| Crystal | Symmetry | Case | Theory | Surface energy [J/m²] |
|---|---|---|---|---|
| VIr8 | No. 139 | (100) facet, 8.1 Å thick | GGA-PBEsol | 3.44 |